Calculated properties

Crystal, Space group, System, Theory, Result
TaMo4, I4/m, +1.2% biaxial strain in the (001) plane, EAM (force field), "energy relative to the unstrained cell 6.088 meV/atom; mean in-plane stress, positive in tension 5.022 GPa"
MoVAl6, P4/mmm, -, PBEsol, bulk modulus 137 GPa
TaAuZn2, Fm-3m, -, HSE06, formation energy 0.20 eV per atom
LaNi2As2, P-3m1, on the lattice of SrNi2As2, HSE06, density of states within about 0.2 eV of the Fermi level 0.468 states/eV per atom
Sr3Mg2Cu2As4, P-3m1, -, r2SCAN, lattice constant a 4.317 Å; lattice constant c 15.98 Å; density 4.753 g/cm³; mean distance to the nearest neighbour 2.737 Å
GaAl4P2As3, I-4m2, "+1.5% uniaxial strain along [110], other dimensions held", r2SCAN, "energy relative to the unstrained cell 1.905 meV/atom; uniaxial stress, positive in tension 1.852 GPa"
Na2BiInSe4, P2/m, -, MS1, formation energy -0.78 eV per atom
ZrTiTe4, P2/m, +5.4% shear strain between [010] and [100], r²SCAN+rVV10, density of states within about 0.2 eV of the Fermi level 0.309 states/eV per atom
Co2NiIn3, C2/m, -, BEEF-vdW, formation energy 0.22 eV per atom
Sr3CaAu4P4, C2/m, -, r2SCAN, mean distance from Sr to its 12 nearest neighbours 3.269 Å; mean distance from Ca to its 12 nearest neighbours 3.215 Å
Ti5Te, Cmmm, at 8 GPa, SG4, density of states within about 0.2 eV of the Fermi level 1.363 states/eV per atom
ZrRuCo2C, P4/mmm, -, MACE-MPA-0 (machine-learned potential), volume 12.1 Å³ per atom